DFT results

Compound; Symmetry; System; Method; Remark; Result
LaAg₂Ga₂; I4/mmm, tetragonal; -; r²SCAN; -; density of states within about 0.2 eV of the Fermi level 0.497 states/eV per atom
NiSiP₂; P4̄m2, tetragonal; +0.5% biaxial strain in the (001) plane; r²SCAN; -; "density of states within about 0.2 eV of the Fermi level 0.406 states/eV per atom; mean Fermi velocity 5.112 10⁵ m/s; energy relative to the unstrained cell 0.384 meV/atom; mean in-plane stress, positive in tension 0.622 GPa"
PdCd; Pm3̄m, cubic; -; GW (G₀W₀@PBEsol); -; density of states within about 0.2 eV of the Fermi level 0.403 states/eV per atom
Ag8Cu; P-3m1; -; LDA; -; density of states within about 0.2 eV of the Fermi level 0.273 states/eV per atom
Nb₅Cd₂; I4/mmm, tetragonal; on the lattice of Nb5Au2; r²SCAN; -; density of states within about 0.2 eV of the Fermi level 0.743 states/eV per atom
MnRu₅; Amm2, orthorhombic; -; PBEsol; -; density of states within about 0.2 eV of the Fermi level 0.901 states/eV per atom
Co3IrN; Pm-3m; -; optB88-vdW; -; "density of states within about 0.2 eV of the Fermi level 1.386 states/eV per atom; spin polarisation near the Fermi level -44.74 %; largest spin moment on one atom 1.292 μB"
Tl4SSe; C2/m; -2.4% biaxial strain in the (010) plane; r²SCAN; -; density of states within about 0.2 eV of the Fermi level 0.064 states/eV per atom
Ir₃Ni; P4/mmm, tetragonal; -; vdW-DF-cx; -; "density of states within about 0.2 eV of the Fermi level 1.142 states/eV per atom; mean Fermi velocity 4.045 10⁵ m/s"
ordered Hg₀.₅Zn₀.₅Se₀.₅Te₀.₅; Pmn2₁, orthorhombic; -1% uniaxial strain along [100]; PBEsol; -; "density of states within about 0.2 eV of the Fermi level 0.021 states/eV per atom; energy relative to the unstrained cell 0.465 meV/atom; uniaxial stress, positive in tension -0.499 GPa"
Pd3In2Sn3; R-3m; at 5 GPa; r²SCAN; -; density of states within about 0.2 eV of the Fermi level 0.329 states/eV per atom
Pb2Cr3As2O2; I-4m2; -3% biaxial strain in the (001) plane; HSE06; doubtful: it relaxed to a cell whose proportions differ from the given one's by over 8%; "density of states within about 0.2 eV of the Fermi level 0.241 states/eV per atom; spin polarisation near the Fermi level 36.51 %; largest spin moment on one atom 3.615 μB; energy relative to the unstrained cell 12.65 meV/atom; mean in-plane stress, positive in tension -4.268 GPa"
Ge₃Si₄C₃; Cm, monoclinic; at 4 GPa; PBEsol; doubtful: it relaxed to a cell whose proportions differ from the given one's by over 8%; density of states within about 0.2 eV of the Fermi level 0.134 states/eV per atom
AsSe₂; R3̄m, rhombohedral; -; OFR2; -; density of states within about 0.2 eV of the Fermi level 0.542 states/eV per atom
LiHf₂Cl₆; P3̄1m, trigonal; at 0.5 GPa; HISS; -; density of states within about 0.2 eV of the Fermi level 0.535 states/eV per atom
AmO2; I41/amd; -; PBEsol+SOC; doubtful; density of states within about 0.2 eV of the Fermi level 0.657 states/eV per atom
PtFeCo6; Cmmm; -; HSE03; -; "density of states within about 0.2 eV of the Fermi level 0.313 states/eV per atom; spin polarisation near the Fermi level -34.89 %; largest spin moment on one atom 3.372 μB"
SnSTe; R-3m; -; r2SCAN+rVV10; -; "density of states within about 0.2 eV of the Fermi level 0.257 states/eV per atom; energy relative to the P2/m structure 50.66 meV/atom"
ordered BaZn₃.₅Cd₀.₅; P4̄m2, tetragonal; +2% uniaxial strain along [110]; PBEsol; -; "density of states within about 0.2 eV of the Fermi level 0.714 states/eV per atom; energy relative to the unstrained cell 0.475 meV/atom; uniaxial stress, positive in tension 0.252 GPa"
TiNiCu2; P21/m; +0.5% biaxial strain in the (001) plane; HSE06; -; "density of states within about 0.2 eV of the Fermi level 0.304 states/eV per atom; energy relative to the unstrained cell 0.457 meV/atom; mean in-plane stress, positive in tension 1.281 GPa"
AuPd₂SnBi; P3m1, trigonal; -; PBEsol; -; "density of states within about 0.2 eV of the Fermi level 0.490 states/eV per atom; elastic constant C11 63.62 GPa; elastic constant C12 73.38 GPa; elastic constant C13 72.81 GPa; elastic constant C33 85.51 GPa; elastic constant C44 25.68 GPa"
CS2; P63/mmc; -; rev-vdW-DF2; -; "density of states within about 0.2 eV of the Fermi level 0.609 states/eV per atom; energy relative to the Pa-3 structure 1344 meV/atom"
AuSnBi; P3m1, trigonal; -; r²SCAN; -; "density of states within about 0.2 eV of the Fermi level 0.435 states/eV per atom; mean Fermi velocity 11.53 10⁵ m/s"
Zr₂Ta₂NbRu; C2/m, monoclinic; -; PBEsol; -; density of states within about 0.2 eV of the Fermi level 0.793 states/eV per atom